Simulation summary

tetragonal ordered NaI0.5Cl0.5 (P4/mmm) by PBE (remark: doubtful: the cell and its end members may not have kept one structure) → enthalpy of mixing ΔH_mix from the Fm-3m end members NaCl and NaI 60.22 meV per atom
cubic ordered NaI0.75Cl0.25 (Pm-3m) by PET-OMAD-S (machine-learned potential) (remark: doubtful: the cell and its end members may not have kept one structure) → enthalpy of mixing ΔH_mix from the Fm-3m end members NaCl and NaI 38.69 meV per atom